Calculated properties

We ran GGA-PBEsol on Al incorporated on the W sublattice in D019 WIr3 (1 in every 6 substituted) and found that its density of states within about 0.4 eV of the Fermi level is 0.444 states/eV per atom.

We ran r2SCAN+SOC on tetragonal LaCu6Si2 (P4/mmm) and found that its density of states within about 0.4 eV of the Fermi level is 0.352 states/eV per atom.

We ran r²SCAN on trigonal NdAlGe2 (P-3m1) and found that its density of states within about 0.4 eV of the Fermi level is 0.862 states/eV per atom, its spin polarisation near the Fermi level is 69.42 % and its largest spin moment on one atom is 2.926 μB.

We ran GGA-PBEsol on triclinic Ta2Nb4As3P3 (P1) (remark: doubtful: it relaxed to a cell whose proportions differ from the given one's by over 8%) and found that its density of states within about 0.4 eV of the Fermi level is 0.234 states/eV per atom.

We ran rev-vdW-DF2 on Sb incorporated on the Te sublattice (site 7 of 8) in monoclinic NbWMo2Te8 (Pm) (1 in every 32 substituted) and found that its density of states within about 0.4 eV of the Fermi level is 0.380 states/eV per atom.

We ran r²SCAN on Ga incorporated on the Zn sublattice in tetragonal Mg3Sc2Au2Zn (P-4m2) (1 in every 4 substituted) and found that its density of states within about 0.4 eV of the Fermi level is 0.434 states/eV per atom.

When Zr incorporated on the Ta sublattice in D022 TaAl3 (I4/mmm) (11.1% Zr substitution) is calculated with HSE06, the density of states within about 0.4 eV of the Fermi level is 0.152 states/eV per atom.

We ran LDA on Ni substituting for Al (10-fold site) in Zr2Al3 (Fdd2) (1 in 18) and found that its density of states within about 0.4 eV of the Fermi level is 0.654 states/eV per atom.

We ran GGA-PBEsol on a neutral P antisite on the Cr site in tetragonal CrPd5P (P4/mmm) (28 atoms/cell) and found that its density of states within about 0.4 eV of the Fermi level is 0.614 states/eV per atom, its spin polarisation near the Fermi level is 61.10 %, its net spin moment of the cell is 10.99 μB and its largest spin moment on one atom is 3.230 μB.

We ran LDA (VWN) on orthorhombic BaPt2Cu2Au (Cccm) and found that its density of states within about 0.4 eV of the Fermi level is 0.429 states/eV per atom.

When a neutral Hf vacancy in trigonal HfZr2TaN4 (P3m1) (32 atoms/cell) is calculated with mBEEF, the density of states within about 0.4 eV of the Fermi level is 0.232 states/eV per atom.

When tetragonal SrMg4Ag2 (P42/mnm) is calculated with SCAN+rVV10, the density of states within about 0.4 eV of the Fermi level is 0.419 states/eV per atom.